Simulation summary

single Co atom adsorbed on Cu(100) at a biaxial strain of −3% | RPBE (remark: not checked against measurements) | lowest hopping diffusion barrier 0.511 eV | activation energy for adatom exchange with a surface atom 0.923 eV
HfC (hafnium(IV) carbide) (Fm-3m), substitutional cadmium on the carbon site (Cd_C) | r²SCAN (remark: not checked against measurements) | dissolution energy of Cd with bulk Cd and diamond as reference states 6.15 eV
monoclinic zirconium(IV) oxide, substitutional osmium on the zirconium site (Os_Zr), charge +2, spin 1, about C1 symmetry, nucleus: O with 1 Os at 1.98 Å and 2 Zr at 2.13 Å, 1.98 Å from the atom with the most spin | HSE | N_p↑ − N_p↓ in the atom's PAW sphere 0.031 electrons
Ge(100)-(2×1) with each dimer capped by two Cl, one per atom, plus 3.1 adsorbed O per nm², in-plane supercell area: 1.28 nm2 | r²SCAN+rVV10 (remark: a rebuilt layer, which a real surface needn't reach; from a provisional projection) | ⟨ICOHP⟩ of O–Ge bonds, added O bound to 2 Ge -7.22 eV | mean ICOBI per O–Ge bond, added O with 2 Ge neighbours 0.77
amorphous Ga-Zn oxide (Ga:Zn = 5:1), O atom (bonded to 2 Ga and 1 Zn; 2.91 Å from the defect) at an O vacancy with one H 2.2 Å away (charge -1; as H on metal; the missing O was bonded to 2 Ga and 1 Zn; the metals nearest to the vacant site are Ga at 1.4 Å, Ga at 1.6 Å, Zn at 2.4 Å, Ga at 2.7 Å and Zn at 3.1 Å) | LAK on r²SCAN geometries (remark: such values missed their lab check; a learned potential made the glass; metals trap two of the electrons) | C_Q(¹⁷O) 4.58 MHz
C-type scandium sesquioxide, zirconium-vacancy pair (Zr_Sc–V_O), charge state -1, at the Sc site coordinated by 6 O at 2.08–2.16 Å | r²SCAN (remark: such values missed their lab check) | initial-state O 1s core-level binding energy shift relative to the pristine crystal for an atom 2.2 Å from the defect center 0.10 eV | initial-state O 1s core-level binding energy shift relative to the pristine crystal for an atom 2.3 Å from the defect center 0.10 eV | initial-state O 1s core-level binding energy shift relative to the pristine crystal for an atom 2.6 Å from the defect center -0.16 eV | initial-state O 1s core-level binding energy shift relative to the pristine crystal for an atom 2.8 Å from the defect center -0.05 eV | initial-state O 1s core-level binding energy shift relative to the pristine crystal for an atom 3.2 Å from the defect center -0.11 eV | initial-state O 1s core-level binding energy shift relative to the pristine crystal for an atom 3.3 Å from the defect center -0.21 eV
3C-SiC (F-43m), Mn on Si's site, 3C polytype, charge 0, spin 3/2, about Cs symmetry, nucleus: Mn with 4 C at 1.97 to 1.99 Å, part of the defect and with the most spin | r²SCAN on HSE06 geometries (remark: transition-metal guests' couplings missed their lab check; the orbital term is left out, and may be large) | ⁵⁵Mn isotropic hyperfine coupling constant -32.2 MHz | ⁵⁵Mn anisotropic hyperfine coupling b (A∥ = a + 2b) 24.8 MHz
amorphous indium gallium oxide with an atomic In:Ga ratio of 1:2, O atom (bonded to 1 In and 2 Ga; 3.90 Å from the defect) at interstitial H (charge +1; as a hydroxyl; nearest metals Ga at 2.2 Å, Ga at 2.4 Å, Ga at 2.7 Å, Ga at 2.7 Å and Ga at 2.8 Å) | HSE06 on r²SCAN geometries (remark: such values missed their lab check; a learned potential made the glass; includes a lasting rearrangement of the glass) | C_Q(¹⁷O) 5.78 MHz
monoclinic hafnium(IV) oxide, titanium-zirconium pair (Ti_Hf–Zr_Hf), charge -2, spin 1, about C1 symmetry, nucleus: Zr with 7 O at 1.96 to 2.31 Å, part of the defect, 3.91 Å from the atom with the most spin | r²SCAN on HSE06 geometries (remark: hardly checked against measurements for such a metal; the isotropic part is numerically unsure by about 3 MHz; the isotropic part lacks core polarization; in a test radical the isotropic part was over 25% off the all-electron value) | isotropic component of the ⁹¹Zr hyperfine tensor 2.07 MHz
amorphous indium gallium oxide with an atomic In:Ga ratio of 3:1, O atom (bonded to 3 In and 1 Ga; 3.88 Å from the defect) at interstitial H (charge -1; as H on metal; nearest metals Ga at 1.7 Å, In at 2.0 Å, Ga at 2.6 Å, In at 3.6 Å and Ga at 3.7 Å) | HSE06 on r²SCAN geometries (remark: such values missed their lab check; a learned potential made the glass; usually not the lowest form at this charge) | C_Q(¹⁷O) 2.62 MHz
clean Si-Co-Si trilayer-terminated CoSi2(111), Cl atom (bonded to Ga) of intact adsorbed GaCl3, surface coverage 0.91 nm⁻² | r²SCAN ΔSCF on r²SCAN+rVV10 geometries (remark: its lab check passed, but had no case like this; partly dissociated, with a bond stretched by over 18%; at best metastable, as a reacted form is lower) | Cl 2p3/2 binding energy (referenced to the Fermi level, calibrated to one measured line) 198.45 eV
[Pd(C2H3N3)2(H2O)2]²⁺(aq), square planar, singlet, ligand bound by 2 ring N, protonated at ring N ×2; ligand, in any protonation state: 1,2,4-triazole | ωB97M-V/SMD//B3LYP-D4 with no outer waters | lowest Wiberg bond order from Pd to the ligand's ring N 0.44 | highest Wiberg bond order from Pd to the ligand's ring N 0.46 | Pd–O_w Wiberg bond index (min) 0.26 | highest Wiberg bond index (WBI) between Pd and a coordinated water molecule 0.28
transition state of the gas-phase reaction Mo(N(CH3)2)4 + Si(OH)(NH2)3 → Mo(OSi(NH2)3)(N(CH3)2)3 + HN(CH3)2, singlet path; second reactant: a molecular model of a silanol on nitride; surface modeled: silicon nitride | ωB97X-D3(BJ) | interatomic distance R(H-N) of the incipient bond 1.31 Å | Mayer bond order of the forming H-N bond 0.38
In-substituted GaN in the layered hexagonal phase, kept flat, with In at 8.33% cation-site occupancy, film constrained in plane to the (0001) net of the wurtzite phase, equibiaxial strain +1%, alloy modeled by one Ga44In4N48 SQS | r²SCAN+rVV10 | volume per cation 22.73 Å3 | axial ratio c/a 1.545 | σ_in-plane, mean (+ tensile, − compressive) -13.1 GPa
Ga on As's site near the interface of HfO2 on GaAs(110), 1.1 Å into the GaAs from interface 1, the upper (110) face of GaAs against HfO2, at a site bonded to 3 Ga + 1 Hf | HSE (remark: one site in one model; not converged with the cell's size; this method missed its lab check) | 0/-1 trap level above the GaAs valence band edge 0.99 eV | energy from the 0/-1 defect transition level up to the GaAs CBM 0.26 eV | (0/-1) charge transition level above the a-HfO2 VBM 4.47 eV | E_c − E(0/-1), amorphous HfO2 1.09 eV | -1/-2 trap level above the GaAs valence band edge 1.04 eV | energy from the -1/-2 defect transition level up to the GaAs CBM 0.21 eV
gas-phase dissociation Co(NH2)(cod) → Co(NH2) + cod, cod: 1,5-cyclooctadiene | r²SCAN-D4//ωB97X-D3(BJ) (remark: not checked against measurements) | bond dissociation energy at 0 K 2.46 eV